Computed values

1. monoclinic hafnia (P2₁/c), Sr_Hf–W_Hf center, charge -1, spin 1/2, about C1 symmetry, nucleus: Hf with 7 O at 2.04 to 2.22 Å, 3.39 Å from the atom with the most spin: HSE06 (remark: hardly checked against measurements for such a metal; the isotropic part lacks core polarization) isotropic hyperfine coupling constant of ¹⁷⁷Hf 21.3 MHz, ¹⁷⁷Hf anisotropic hyperfine parameter b (A∥ = a + 2b) 0.67 MHz
2. Nb_5 supported on non-terminated Ge(100) with a p(2×2) buckled-dimer structure, lowest-energy geometry found, no chemical reaction with the support: PBEsol (remark: the same calculation in r2SCAN+rVV10 missed its lab check; may include a change of the surface itself; an atom lies within the surface; rests on an intact structure that is metastable against reacting with the surface) energy gain per atom on clustering of isolated adatoms (positive if clustering is favorable) 0.23 eV, E_detach (one atom to an isolated adatom) -0.38 eV